Computed values

Neutral zirconium on the hafnium site (Zr_{Hf}) in ordered ScHf0.75Zr0.25N2 (R-3m) (simulation box of 32 atoms) was studied in DFT (PBEsol), where its electronic density of states near the Fermi level (within about 0.4 eV) equals 0.225 states/eV per atom. The (11-20) surface of FeIO6Rb (P312) (thickness t = 5.0 Å) was studied in vdW-DF-cx, where its net spin moment equals 0.44 μB/atom. The (001) surface of AsMnSe (P2_1/c) (thickness t = 5.3 Å) was studied in PBEsol+DMFT, where its largest long-lived d-shell local moment in the paramagnetic state equals 2.695 Bohr magnetons and its maximum short-time (τ = 0) d-shell moment equals 3.080 Bohr magnetons. A slab model of the (100) surface of GeSbV (thickness t ≈ 7 Å (ordered-cell indices), Nb substitution at the outermost V sites) was studied in DFT (PBEsol), where its work function Φ equals 4.32 eV.